{"formula": "B1 MgO (100)/tetragonal AgLaOS (001) interface, coincidence cell 3", "xc": "r2SCAN+rVV10", "shortest interatomic distance across the interface [Å]": 2.32}
{"formula": "Cmcm TiSi2(010) on P63/mmc Li3P(0001)", "xc": "r2SCAN+rVV10", "shortest interatomic distance across the interface [Å]": 2.41, "dipole potential step across the interface [eV]": 1.66}
{"formula": "tetragonal WSi₂ (001)/hexagonal AlN (10-10) interface", "xc": "r2SCAN+rVV10", "shortest interatomic distance across the interface [Å]": 1.81, "dipole potential step across the interface [eV]": 1.16}
{"formula": "bct In (110)/B1 MgO (100) interface, coincidence cell 2", "xc": "r2SCAN+rVV10", "shortest interatomic distance across the interface [Å]": 2.89, "dipole potential step across the interface [eV]": 0.719}